formula, symmetry, case, method, remark, result
F-terminated m-HfO2(-111) (18.3 F nm⁻²), -, "C atom (bonded to H and 2 C; one of 3 alike) of intact adsorbed pyridine, at a coverage of 0.76/nm²", r²SCAN ΔSCF on r²SCAN+rVV10 geometries, "not checked against measurements; the surface is metastable, as it has a lower form; a bond of the surface opens", "core-level C 1s binding-energy shift relative to C bonded to H and 2 C in gaseous pyridine, a mean over 3 such atoms 0.59 eV; initial-state part of the C 1s shift (relative to C bonded to H and 2 C in gaseous pyridine, a mean over 3 such atoms) 1.63 eV; final-state (screening) part of the C 1s shift (relative to C bonded to H and 2 C in gaseous pyridine, a mean over 3 such atoms) -1.04 eV"
gas-phase ligand exchange Pt(CH3)3Cp + AlH3 → PtH(CH3)2Cp + AlH2(CH3), -, -, ωB97X-D3(BJ), -, "ΔSr(T = 298 K, P = 1 bar) 27.4 J/(mol K)"
In-Ga-O in the amorphous phase (In:Ga at. ratio 1:5), -, "In atom (bonded to 6 O; 3.24 Å from the defect) at an O vacancy holding two H (charge +2; as one H on metal and a hydroxyl; the missing O was bonded to 3 Ga; nearest metals Ga at 1.8 Å, Ga at 2.1 Å, Ga at 2.1 Å, Ga at 3.1 Å and Ga at 3.6 Å)", DFT (r2SCAN), "not checked against measurements; a learned potential made the glass; without the cell's charged background, about 0.2 eV higher per unit of positive charge; with the core hole its sign may differ", "initial-state In 1s core-level binding energy shift relative to the In average in the defect-free film 0.26 eV; ΔEB(In 1s, initial state) with respect to the same site in the defect-free cell 0.36 eV"
polar o-ZrO2 with 12.5% of the cations replaced by Y and 3.12% of the O sites left vacant as compensation, -, "(001) growth plane, 0% biaxial strain, disorder represented by a single quasi-random Zr28Y4O62 supercell", DFT (LDA), not checked against measurements; a more distorted form of the stress-free polar phase is lower, computed band gap Eg (counting any defect levels) 3.44 eV
TaSi2, #180, "point defect S_i, lowest-energy S defect, S replaces Si by kick-out, CN = 3 Si + 4 Ta, off-lattice displacement of host Si", DFT (r2SCAN), "rough, from a coarse k-mesh", trace of the relaxation volume tensor 18.1 Å^3
splitting of chemisorbed CH2CN into adsorbed CHCN and a hydrogen adatom on Al-terminated NiAl(100), -, -, harmonic transition-state theory on rev-vdW-DF2, this method missed its lab check on barriers, log10 of the forward rate constant in s⁻¹ at 200 °C -1.9; log10 of the forward rate constant in s⁻¹ at 300 °C 0.9; log10 of the forward rate constant in s⁻¹ at 400 °C 2.8; base-10 logarithm of the per-site reverse rate constant in s⁻¹ at 300 °C and unit coverages 1.4
α-quartz SiO2, P3221, "C on Si's site next to Zr on Si's site, charge -1, spin 1/2, about C1 symmetry, nucleus: Si with 4 O at 1.60 to 1.62 Å, 2.54 Å from the atom with the most spin", PBEsol on HSE06 geometries, "a lower, rearranged state exists; the isotropic part lacks core polarization", ²⁹Si Fermi contact term -23.2 MHz; anisotropic ²⁹Si hyperfine constant b (A∥ = a + 2b) -2.25 MHz
Ta-site Sn in amorphous Ta50Si20N30, -, site-averaged, RPBE on r²SCAN geometries, not checked against measurements; a learned potential made the glass; sites were chosen for an easy hop of the host's atom, "Eb(solute–V_Ta), neighbouring pair, positive for attraction 0.61 eV"
"Rh(111) surface carrying 4.0 adsorbed nitrogen atoms per nm², with no termination before adsorption", -, "reaction N(g) → N(surface), cell area 0.75 nm²", rev-vdW-DF2//r²SCAN+rVV10, r2SCAN+rVV10 missed its lab check; its electronic state is in doubt; r2SCAN+rVV10's magnetism here may be an artefact, average reaction energy from zero to this coverage -5.55 eV
VSi2, P6222, off-center C on V's site, DFT-PBEsol, "not checked against measurements; only metastable, as the same atoms are lower as a pair", "formation energy relative to the most stable C site in the extreme Si-rich limit, where a native defect has zero formation energy 0.70 eV"
pristine Ir(111), -, "ordered monolayer of the thiol C7H8S (R-SH → RS* + ½ H2, R = benzyl), molecular coverage 5.24 nm⁻², 2 per periodic cell", r²SCAN+rVV10 on rev-vdW-DF2 geometries, not checked against measurements; a thicker slab probably binds a little more strongly, "average reaction energy per adsorbate (uncoated surface and gas as reference, negative = favourable) -2.15 eV"
pristine Cu(111), -, "C atom (bonded to N and 3 C; one of 2 alike) of intact adsorbed Mo(NtBu)2(NMe2)2, at a coverage of 0.67/nm²", PBEsol ΔSCF on r²SCAN+rVV10 geometries, not checked against measurements, "core-level C 1s binding-energy shift (relative to C bonded to N and 3 C in gaseous Mo(NtBu)2(NMe2)2, after adding the adsorbate-free surface's work function) 0.08 eV"
Al3Ru2, #139, "C atoms dispersed at random in the lattice interstices, defect-to-lattice-site ratio 6.0:100", DFT-PBEsol, -, d_min(C–C) 3.09 angstrom; minimum interatomic distance r_min for C-Ru pairs 2.08 angstrom; minimum interatomic distance r_min for C-Al pairs 1.90 angstrom; d_min(Ru–Ru) 2.92 angstrom; minimum interatomic distance r_min for Ru-Al pairs 2.47 angstrom; d_min(Al–Al) 2.55 angstrom
HfSiO4, I41/amd, "P on Si's site next to a vacancy of Si, charge -3, atom: P with 4 O at 1.53 to 1.54 Å, part of the defect", HSE06 ΔSCF on r²SCAN geometries, "such values missed their lab check, which had only other elements", P 2p core-level shift with respect to P_Si in the +1 charge state -1.02 eV
quartz-type GeO2, -, "F_O–Y_Ge, charge -1, spin 1/2, about C1 symmetry, nucleus: O with 2 Ge at 1.73 to 1.78 Å, 1.78 Å from the atom with the most spin", DD-PBE0 on HSE06 geometries, this charge is never the stable one, Fermi contact hyperfine coupling a_iso of ¹⁷O -59.6 MHz; ¹⁷O anisotropic HFCC A_aniso (A∥ = A_iso + 2A_aniso) -8.26 MHz; quadrupolar coupling constant χ of oxygen-17 -7.62 MHz; spin density integrated over the atom's Voronoi cell 0.051 electrons
lone Al adatom on an octahedrally coordinated (1T) SnS2 monolayer, -, -, transition-state theory on HSE06//r²SCAN+rVV10 with r²SCAN+rVV10's prefactor, the same calculation in r2SCAN+rVV10 missed its lab check on barriers; the program warned about an electronic state; may depend on the cell and k-mesh, single-path hopping rate in the most favorable direction at 25 °C 2.6e-13 s⁻¹; single-path hopping rate in the most favorable direction at 100 °C 4.4e-08 s⁻¹; single-path hopping rate in the most favorable direction at 250 °C 0.041 s⁻¹; single-path hopping rate in the most favorable direction at 400 °C 83 s⁻¹
amorphous solid Mo72Si18N10, -, formed by rapid cooling of the melt, DFT-PBEsol, a learned potential made the glass, mass density ρ 8.89 g/cm³
decomposition of SiBrCl2* into SiBrCl* and Cl* over the Mo/Si-terminated (110) facet of MoSi2 in its tetragonal phase, -, -, rev-vdW-DF2, -, "stretched Si-Cl bond length in the TS geometry (bond breaking) 3.32 angstrom; ν_imag of the transition state (magnitude, slab frozen) 18 cm^-1; q_Bader(ads) at the TS -0.76 e; zero-point vibrational energy correction to the forward reaction barrier -0.01 eV"
"Br adsorbed on clean Si(111)-2×2 (adatom and rest-atom structure), 7.8 atoms/nm²", -, cell area 1.53 nm², HSE06//r²SCAN+rVV10, "a rebuilt layer, which a real surface needn't reach; r2SCAN+rVV10 missed its lab check on level shifts", E_VBM − E_vac for the upper half of the slab -6.00 eV; CBM of the slab's upper half vs. vacuum -4.38 eV
subsurface N_i at the Si-terminated C49-TiSi2(021) surface, -, "axes a < c < b, 1.2 N atoms/nm², most stable site up to 2.37 Å deep", BEEF-vdW on rescaled rev-vdW-DF2 geometries, the same calculation in rev-vdW-DF2 missed its lab check on pure metals; the real surface would probably be partly covered by its own adatoms, absorption energy of N relative to NH3(g) − 3/2 H2(g) (negative = exothermic) 1.42 eV; energy with respect to surface-adsorbed N 1.73 eV
pristine Mo(110), -, "C atom (bonded to H, 2 C and Ru, and to Mo of the surface; C-C 1.44 to 1.49 Å, C-Ru 2.18 Å, C-surface Mo 2.46 Å) of intact adsorbed (benzene)(1,3-cyclohexadiene)ruthenium, at a coverage of 0.89/nm²", r²SCAN on r²SCAN+rVV10 geometries, "partly dissociated, with a bond stretched by over 18%", "ground-state q_Bader(C) -0.32 e; final-state Bader charge of C, including the core-hole charge -1.22 e; core-hole-induced increase in the adsorbate's Bader electron count (overestimates CT) 0.82"
vacuum-separated HfO2 (100) slab containing 6 cation planes and constructed from the non-centrosymmetric orthorhombic structure (space group Pca2_1), -, "polarization along c, 1×2 supercell, unpassivated, 1 Zr on Hf sites per 51 Å², in the central layers", r²SCAN+rVV10, not checked against measurements; the k-mesh can miss a band edge, ionization energy averaged over both surfaces 7.66 eV; mean electron affinity of the two faces 3.38 eV; computed band gap Eg (counting any surface states) 4.28 eV
amorphous In-Ga-Zn oxide (In:Ga:Zn = 1:1:4), -, "O atom (bonded to 3 In and 1 Ga; to 2 In, 1 Ga and 1 Zn without the defect; 3.10 Å from the defect) at an O vacancy with one H 4.2 Å away (charge -1; as H on metal; the missing O was bonded to 1 In and 3 Zn; the metals nearest to the vacant site are Ga at 1.5 Å, In at 1.8 Å, Zn at 2.5 Å, Zn at 2.6 Å and Zn at 3.3 Å)", DFT (r2SCAN), "such values missed their lab check; a learned potential made the glass; metals trap two of the electrons, and in HSE06 such forms are almost never as stable as charge +1", C_Q(¹⁷O) -3.78 MHz; quadrupolar asymmetry 0.87
amorphous InGaZnO4, -, "O atom (bonded to 3 In and 1 Zn; 3.88 Å from the defect) at an O vacancy holding one H (charge -1; as H on metal; the missing O was bonded to 2 In and 2 Zn; nearest metals Zn at 1.8 Å, Zn at 2.0 Å, In at 2.1 Å, In at 2.6 Å and Zn at 3.8 Å)", LAK on r²SCAN geometries, "such values missed their lab check; a learned potential made the glass; it may ionize in a larger cell; metals trap two of the electrons, and in HSE06 such forms are almost never as stable as charge +1", C_Q(¹⁷O) -2.06 MHz
"ZrCp(NMe2)3 adsorbed on fluorinated bixbyite Y2O3(111), with 3.1 bridging F per nm²", -, "adsorbed without dissociation, 0.52/nm²", rev-vdW-DF2//r²SCAN+rVV10, not checked against measurements, adsorption energy (negative if bound) -1.59 eV
interstitial H near the interface of SiO2 on Si(001) (model 2), -, "3.9 Å into the amorphous SiO2 from interface 1, bonded to 1 H at charge +1, bonded to 1 H at charge -1", hybrid DFT (HSE06), one site in one model; its rebonding leaves an atom further out short of a bond; the defect moves or rebonds away from this site; this method missed its lab check, "mass-weighted atomic displacement on charge capture or emission, ΔQ (0/-1) 3.1 amu^½ Å"
reaction SiH3CH3* → CH3* + SiH3* on Co/Si-terminated CoSi(100) precovered with 1.9 (EtCp) per nm², -, A = 1.56 nm², r²SCAN+rVV10//rev-vdW-DF2, not checked against measurements; it may split as it lands; the slab's lower magnetic state isn't used, reaction energy with each species adsorbed separately -0.25 eV
AlN (P63mc) with Se on 2.78% of the N sites (1.3×10²¹ cm⁻³), -, "periodic array of neutral dopants, at the undoped r2SCAN lattice, site symmetry m, no spin-orbit coupling", TASK on r²SCAN geometries, not checked against measurements, Se-projected weight of the conduction-band edge 0.9 %; exchange splitting of the conduction band minimum (minority minus majority spin) -0.120 eV
freestanding (111)-oriented monoclinic ZrO2 (P21/c) thin film with a thickness of 6 cation layers, -, "bare, 1 Ti_Zr per 49 Å² cell, dopants in the surface cation layer", one-shot HSE06 on r²SCAN+rVV10 orbitals and geometries, not checked against measurements, ΔE_sol (host + rutile TiO2 → doped host + monoclinic ZrO2) 0.023 eV per Ti
gas-phase ligand exchange between RuF5 and AlI3 to form RuF4I and AlFI2, -, -, PBE0-D3(BJ)//ωB97X-D3(BJ), not checked against measurements, ΔHr(T = 298 K) -142.8 kJ mol⁻¹
amorphous In-Ga-Zn-O (In:Ga:Zn = 3:2:1), -, "O atom (bonded to 3 In and 1 Ga; 3.25 Å from the defect) at an O vacancy with one H 6.8 Å away (charge +1; as H on metal; the missing O was bonded to 2 In, 1 Ga and 1 Zn; the metals nearest to the vacant site are Zn at 1.9 Å, In at 1.9 Å, Ga at 2.3 Å, In at 2.5 Å and In at 3.4 Å)", LAK on r²SCAN geometries, such values missed their lab check; a learned potential made the glass; includes a lasting rearrangement of the glass, C_Q(¹⁷O) 1.85 MHz
amorphous In-Ga-Zn-O (In:Ga:Zn = 1:3:6), -, "Zn atom (bonded to 4 O at 1.90 to 2.02 Å), non-defective cell, melt-quench realization 7", HSE06 on r²SCAN geometries, such values missed their lab check; a learned potential made the glass, QCC C_Q for Zn-67 -16.0 MHz